[HSE06+D3(BJ)] Zr3Se2 (I4/mmm): density of states within about 0.4 eV of the Fermi energy = 0.339 states/eV per atom
[r2SCAN+SOC] orthorhombic Mo4Nb (#69): density of states within about 0.4 eV of the Fermi energy = 0.503 states/eV per atom